Within DFT (PBEsol), Ni substitution for Si at the (114)[1-10] symmetric tilt GB in C11b-type WSi2 (solute concentration at the boundary of 1 atom/0.82 nm²) (remark: not checked against measurements) is found to have a segregation energy from a substitutional site in bulk WSi2 (negative if bound) (most stable site) of -1.82 eV.